Computed values

## GaN, Fe(Ga)-N(i) complex, charge -1, spin 3/2, about Cs symmetry, nucleus: Ga with 4 N at 1.89 to 1.96 Å, 3.19 Å from the atom with the most spin, mean of 2 alike
HSE results
remark: the isotropic part lacks core polarization
A_iso(⁶⁹Ga): 8.28 MHz
axial hyperfine coupling constant b of ⁶⁹Ga (with A∥ = a + 2b): -0.50 MHz